the aqueous oxidation of the Ge-H bond of GeH(GeH3)2-H (a cluster model of germanium) by HO2⁻ (6 further explicit waters, etchant at 1 mol/L, one-step oxidation) was studied in ωB97M-V/SMD//B3LYP-D4 (remark: this method missed its lab check), where its electronic energy change on forming the reactant complex from the isolated reactants equals -26.0 kJ mol⁻¹ and its relative electronic energy of the product complex (separated reactants set to zero) equals -397.1 kJ mol⁻¹.
Ru(0001) with adsorbed C₂H₂ was studied in rev-vdW-DF2 (remark: this method missed its lab check on binding energies), where its G_ads (harmonic), 10 Pa, 200 °C equals -2.00 eV, its G_ads (harmonic), 10 Pa, 300 °C equals -1.75 eV and its G_ads (harmonic), 10 Pa, 400 °C equals -1.49 eV.
a pair of neutral O and Kr atoms in vacuum (lowest-lying state found, measured from the free-atom dissociation limit) was studied in scalar-relativistic LDA (remark: not checked against measurements), where its pair interaction energy at an interatomic distance of 1 Å equals 40.57 eV, its pair interaction energy at an interatomic distance of 1.1 Å equals 22.64 eV, its pair interaction energy at an interatomic distance of 1.2 Å equals 12.29 eV, its pair interaction energy at an interatomic distance of 1.3 Å equals 6.369 eV, its pair interaction energy at an interatomic distance of 1.4 Å equals 3.039 eV and its pair interaction energy at an interatomic distance of 1.5 Å equals 1.232 eV.
Within harmonic transition-state theory on r²SCAN+rVV10//rev-vdW-DF2, dissociation of adsorbed SiClOC(CH₃)(CHC(CH₃)(O)) into adsorbed SiOC(CH₃)(CHC(CH₃)(O)) and an adsorbed Cl atom on the Si-terminated (111) surface of CoSi₂ (remark: the same calculation in rev-vdW-DF2 missed its lab check on barriers) is found to have a log10 of the forward rate constant in s⁻¹ at 200 °C of 0.8, a log10 of the forward rate constant in s⁻¹ at 300 °C of 2.9, a log10 of the forward rate constant in s⁻¹ at 400 °C of 4.4 and a log10 of the backward rate constant in site⁻¹ s⁻¹ at 300 °C and unit coverages of 5.2.
Within DFT-r2SCAN, an O atom (bonded to 3 Ga at 1.84 to 1.93 Å) (the lower in coupling of 2 such) in amorphous oxide with a metal composition of In:Ga:Zn = 1:2:1 (melt-quench model no. 3, without defects) (remark: such values missed their lab check; a learned potential made the glass) is found to have a C_Q(¹⁷O) of 4.53 MHz and an EFG asymmetry parameter η of 0.41.
Within PBE0-D3(BJ), the gas-phase reaction Ag(OH) → Ag + OH (remark: not checked against measurements) is found to have a DH_298 (bond dissociation enthalpy) of 218.0 kJ mol⁻¹ and an entropy of reaction, ΔS_rxn (T = 298 K, P = 1 bar) of 102 J/(mol K).
An O atom (bonded to 1 In, 1 Ga and 1 Zn; to 2 In, 1 Ga and 1 Zn without the defect; 3.76 Å from the defect) at an O vacancy (charge 0; the missing O was bonded to 3 In and 1 Ga; nearest metals In at 2.0 Å, Ga at 2.0 Å, In at 2.2 Å, In at 2.5 Å and Zn at 3.5 Å) in a-InGaZnO₄ at a low density of 4.75 g/cm³ was studied in HSE06 on r²SCAN geometries (remark: such values missed their lab check; a learned potential made the glass), where its C_Q(¹⁷O) equals 4.70 MHz.
Within DFT-r2SCAN, N on O's site in amorphous In-Ga-Zn oxide (In:Ga:Zn = 2:2:1) (at an O site originally bonded to Zn at 1.91 Å, In at 2.14 Å, In at 2.18 Å, In at 2.25 Å, Fermi level at the conduction band minimum, against ½N2 and ½O2) (remark: a learned potential made the glass; not checked against measurements, and a related check on crystals missed; a single hole may be bound too weakly; one site in one model) is found to have a charged-state formation energy (q = 0) of 4.85 eV.
Within transition-state theory on optB88-vdW//r²SCAN+rVV10, the reaction [O]* + MoO2Cl2 → Cl* + [O]MoO2Cl* at a full inhibitor layer of butanoic acid (bound by nPrCOOH → C4H7O* + O* + ½ H2; 3.9 per nm²) on bare Mo(110) (1.54 nm² cell, gas at 10 Pa) (remark: not checked against measurements; the product can fall back, so it assumes a further step that takes 1 s; with estimated vibrations) is found to have a log10 of the net rate per site in s⁻¹ at 250 °C, ignoring competing reactions of -0.3, a log10 of the net rate per site in s⁻¹ at 400 °C, ignoring competing reactions of -3.4 and a log10 of the net rate per site in s⁻¹ at 550 °C, ignoring competing reactions of -5.4.
Within ωB97M-V//ωB97X-D3(BJ), gaseous Ni(MeCp)(OH) (name: hydroxo(methylcyclopentadienyl)nickel) is found to have a ΔE for anion relaxation from the neutral equilibrium structure of -0.32 eV.
Within ωB97M-V//ωB97X-D3(BJ), the gas-phase dissociative ionization e⁻ + InMe3(PH3) → InMe2(PH3)⁺ + CH3 + 2 e⁻ (remark: not checked against measurements) is found to have a reaction threshold energy from thermochemistry at 0 K of 8.05 eV.
Within harmonic transition-state theory on optB88-vdW//rev-vdW-DF2, the reaction Ni(dmap)2* + H* → Ni(dmap)* + Hdmap* on Si-terminated NiSi2(111) (Hdmap: 1-dimethylamino-2-propanol, dmap: 1-dimethylamino-2-propoxide) (remark: the same calculation in rev-vdW-DF2 missed its lab check on barriers; the path may rise further; only an estimate, as no saddle converged) is found to have a log10 of the forward rate constant in s⁻¹ at 200 °C, per site at unit coverages of -1.1, a log10 of the forward rate constant in s⁻¹ at 300 °C, per site at unit coverages of 1.3, a log10 of the forward rate constant in s⁻¹ at 400 °C, per site at unit coverages of 2.9 and a log10 of the backward rate constant in site⁻¹ s⁻¹ at 300 °C and unit coverages of -17.7.
Within RPBE on r²SCAN+rVV10 geometries, free-standing monolayer 1T-PtSe₂ with one Pt vacancy and one adsorbed Bi atom (remark: not checked against measurements) is found to have a top-to-bottom penetration barrier (Eb) from the as-landed adsorbed state of 1.21 eV and an energy barrier for penetration through the sheet from below, measured from the landing site of 2.35 eV.
Within r²SCAN + a Boltzmann size-effect model, Cu₂Sc in I4/mmm, No. 139 (J ⟂ [010] within the (100) surface plane, single crystal, Fuchs-Sondheimer-type diffuse surfaces with p = 0) (remark: not checked against measurements; its bulk resistivity comes from a calculation that missed its lab check) is found to have a resistivity at 295 K for a film thickness of 5 nm of 27.3 μΩ-cm, a resistivity at 295 K for a film thickness of 10 nm of 21.6 μΩ-cm and a resistivity at 295 K for a film thickness of 20 nm of 18.2 μΩ-cm.
An In atom (bonded to 5 O; 3.44 Å from the defect) at an O vacancy holding two H (charge 0; as two H on metals; the missing O was bonded to 1 In and 2 Ga; nearest metals Ga at 1.9 Å, Ga at 2.0 Å, In at 2.2 Å, In at 3.2 Å and Ga at 3.2 Å) in a-In-Ga-O (cation ratio In:Ga = 1:1) was studied in DFT-r2SCAN (remark: such values missed their lab check, which had only other elements; a learned potential made the glass), where its C_Q(¹¹⁵In) equals -250 MHz and its EFG asymmetry parameter η equals 0.41.
Within r²SCAN+rVV10, the reaction O-ZnEt* + OH → O-Zn(OH)* + Et (ligand's substitution by a radical; following O-H* + ZnEt2 → O-ZnEt* + C2H6; the grafted Zn is bonded to one O and one OH of the surface) on hydroxylated wurtzite ZnO(0001), OH_br density = 5.6 nm⁻² (br = bridging) (1.08 nm² surface cell) (remark: the polar slab has an unscreened field; the surface has already gained unpaired spins) is found to have a zero-point energy correction to the adsorption energy before reaction of 0.12 eV.
Within DFT-r2SCAN, the As-Al pair (As_{C}–Al_{C}) in cubic diamond (C) (minimum-energy configuration at every charge state) is found to have a V_rel (q = +2, EF = VBM) of 17.9 Å^3, a defect relaxation volume in charge state +2 at EF = E_CBM of 19.5 Å^3, a strain derivative of the defect formation energy, dE_f/dε, for biaxial tension in the (001) plane, q = +2, EF at the VBM of -899 meV/%, a dE_f/dε for uniaxial stress ∥ [110] (ε > 0 in tension, q = +2, EF = E_VBM, min. over orientations) of -590 meV/% and a strain coefficient of the formation energy (tension positive) for uniaxial loading along [110] with free lateral relaxation, most positive over orientations, charge +2, Fermi level at EV of -297 meV/%.
Within LAK + defect scattering theory, off-center H on Nb's site in Nb in Im-3m is found to have a residual resistivity per atomic percent in the dilute limit of 5.49 μΩ cm per at.%.
Within r²SCAN on HSE06 geometries, the N-Sn pair (Nᵢ–Sn_{Si}) in c-Si (charge 0, spin 1/2, about Cs symmetry, nucleus: Sn with 4 Si at 2.55 to 2.64 Å, part of the defect, 3.22 Å from the atom with the most spin) (remark: sensitive to the k-mesh) is found to have an atomic spin population (Voronoi partitioning) of 0.027 electrons.
Within r²SCAN + spin-orbit coupling + Boltzmann transport with a constant mean free path, Rh₂SiY in P6₃/mmc, No. 194 (geometry optimized at the r²SCAN level) (remark: the same calculation in r2SCAN missed its lab check; so anisotropic that a polycrystal's value can lie far from the mean) is found to have a Hall carrier density at 295 K from the absolute value of the average Hall coefficient of 1.25 ×10²² cm⁻³ and a Hall mobility per nanometre of carrier mean free path (T = 295 K) of 1.86 cm2/V·s.
the gas-phase dissociative ionization e⁻ + RuCl3(OH) → RuCl2(OH)⁺ + Cl + 2 e⁻ was studied in PBE0-D3(BJ)//ωB97X-D3(BJ) (remark: not checked against measurements), where its reaction threshold energy from thermochemistry at 0 K equals 11.59 eV.
the reaction cyclo[CH(O)CHCHCHCHCH]* → C6H6* + O* on Ir(211) was studied in rev-vdW-DF2 (remark: this method missed its lab check), where its intrinsic activation energy of the surface step, from the adsorbed reactant equals 0.95 eV.
Within RPBE//r²SCAN+rVV10, the reaction Ru(tmm)(CO)3 → Ru(CO)3* + tmm* (Ru(tmm)(CO)3 = tricarbonyl(trimethylenemethane)ruthenium) on clean W(110) (1.13 nm² supercell) (remark: r2SCAN+rVV10 missed its lab check on barriers; a higher saddle may lie on the way) is found to have a ΔETS (vs. separated reactants) of -1.91 eV.
Cu3Au-type Pt₃Ti (geometry optimized at the r²SCAN level) was studied in r²SCAN + spin-orbit coupling + Boltzmann transport with a constant mean free path (remark: not checked against measurements), where its orbital magnetoresistance with the field perpendicular to the current (three-axis average, field × mean free path = 100 T nm) equals 1.8 %, its orbital magnetoresistance with the field perpendicular to the current (three-axis average, field × mean free path = 1000 T nm) equals 66 %, its longitudinal orbital magnetoresistance Δρ/ρ at Bℓ = 100 T nm, averaged over three axes equals 0.24 % and its longitudinal orbital magnetoresistance Δρ/ρ at Bℓ = 1000 T nm, averaged over three axes equals 6.7 %.
A Zn atom (bonded to 5 O; 3.45 Å from the defect) at interstitial H (charge -1; as H on metal; nearest metals Zn at 1.6 Å, Ga at 1.8 Å, In at 3.0 Å, In at 3.2 Å and Zn at 3.3 Å) in amorphous oxide with a metal composition of In:Ga:Zn = 2:1:1 was studied in LAK on r²SCAN geometries (remark: such values missed their lab check; a learned potential made the glass; usually not the lowest form at this charge), where its nuclear quadrupole coupling constant C_Q of ⁶⁷Zn equals -24.0 MHz.
A surface C atom (bonded to 4 Si; 0.6 Å below the surface's top heavy atom; one of 12 alike) of 4H-SiC(0001):H (one H on every first-layer Si) was studied in PBEsol ΔSCF on r²SCAN+rVV10 geometries, where its C 1s ionization potential (IP, relative to vacuum, aligned to one experimental line) equals 288.21 eV and its binding energy offset of the carbon 1s photoemission peak from the substrate's own peak equals 0.05 eV.
The reaction N-H* + AlCl3 → N-AlCl2* + HCl on amorphous Si3N4 with 4.3 NH2 and 4.3 NH per nm² (1.16 nm² cell, gas at 10 Pa) was studied in transition-state theory on rev-vdW-DF2//r²SCAN+rVV10 (remark: this method missed its lab check on sticking probabilities; its edge-sharing tetrahedra may be unusually reactive; one patch of a glass that a learned potential made; the adsorbed by-product has given its proton to another atom; the slab has a lower form), where its log10 of the net rate per site in s⁻¹ at 150 °C, ignoring competing reactions equals -0.1, its log10 of the net rate per site in s⁻¹ at 250 °C, ignoring competing reactions equals 2.5, its log10 of the net rate per site in s⁻¹ at 350 °C, ignoring competing reactions equals 3.9 and its log10 of the net rate per site in s⁻¹ at 450 °C, ignoring competing reactions equals 4.2.
The reaction O-H* + Hf(NMe2)4 → O-Hf(NMe2)3* + HNMe2 (Hf(NMe2)4 = tetrakis(dimethylamido)hafnium) at a full inhibitor layer of trimethoxy(propyl)silane (bound by Si(nPr)(OMe)3 + H* → SiC5H13O2* + CH4O; 2.8 per nm²), less one molecule per cell, on amorphous SiO₂ with 4.1 OH/nm² (1.45 nm² supercell, gas pressure 10 Pa) was studied in transition-state theory on r²SCAN+rVV10 (remark: not checked against measurements; one patch of a glass that a learned potential made; the slab has a lower form; with estimated vibrations), where its 250 °C desorption rate constant of the gaseous product, as log10(k/s⁻¹) equals 9.3 and its decadic logarithm of the reaction probability per incident molecule at 250 °C equals -1.0.
A Zn atom (bonded to 5 O; to 4 O without the defect; 3.71 Å from the defect) at an O vacancy (charge 0; the missing O was bonded to 2 In and 1 Zn; nearest metals In at 1.7 Å, Zn at 1.8 Å, In at 1.9 Å, In at 3.3 Å and Zn at 3.3 Å) in amorphous In-Ga-Zn oxide (In:Ga:Zn = 3:1:1) was studied in DFT-r2SCAN (remark: such values missed their lab check; a learned potential made the glass; it may ionize in a larger cell; includes a lasting rearrangement of the glass), where its nuclear quadrupole coupling constant C_Q of ⁶⁷Zn equals -15.8 MHz and its EFG asymmetry parameter η equals 0.67.
The etch step CF4(g) → CF3 (on 1 O and 1 Ti) + F (on 1 Ti) (CF4 breaking its C-F bond) on adsorbate-free anatase TiO₂(001) (1.28 nm² surface cell) was studied in HSE06-D3(BJ)//r²SCAN+rVV10 (remark: not checked against measurements; a higher saddle may lie on the way; the saddle covers only a later part of the step), where its activation barrier relative to the adsorbed state equals 1.82 eV, its apparent activation barrier relative to the separated reactants equals 1.64 eV and its overall barrier height, max(Ej − Ei) for state j after state i equals 1.82 eV.
Within RPBE//rev-vdW-DF2, MoO₂(NH₂)Cl₂*-to-MoO₂(HCl)(NH)Cl* conversion on Mo/N-terminated beta-Mo₂N(001) is found to have an intrinsic activation energy of the surface step, from the adsorbed reactant of 1.43 eV.
the dissociation of BHOCH(CH₂N(CH₃)₂)(CH₃)* into dmap* and BH* on the Cu(111) surface (dmap: 1-dimethylamino-2-propoxide) was studied in harmonic transition-state theory on rev-vdW-DF2 (remark: this method missed its lab check on barriers), where its log10 of the forward rate constant in s⁻¹ at 200 °C equals -3.2, its log10 of the forward rate constant in s⁻¹ at 300 °C equals -0.4, its log10 of the forward rate constant in s⁻¹ at 400 °C equals 1.6 and its log10 of the backward rate constant in site⁻¹ s⁻¹ at 300 °C and unit coverages equals 9.0.